DFT results

| crystal | space group | functional | shear modulus G [GPa] | E [GPa] |
|---|---|---|---|---|
| Cu6IrO8 | Immm | DFT-r2SCAN | 35 | 95 |
| PdS2 | C2/c | r2SCAN+rVV10 | 40 | 99 |